Simulation summary

## 4H-SiC [P6₃mc, hexagonal], complex formed by a hydrogen interstitial and carbon on the silicon site, 4H polytype, charge 0, spin 1/2, on the hexagonal site of Si, about Cs symmetry, nucleus: C with 4 Si at 1.88 to 1.89 Å, 4.35 Å from the atom with the most spin, mean of 2 alike
r²SCAN on HSE06 geometries results
remark: in a test radical the isotropic part was over 25% off the all-electron value
isotropic ¹³C hyperfine coupling a: 21.0 MHz
axial ¹³C hyperfine coupling b (A∥ = a + 2b): 1.67 MHz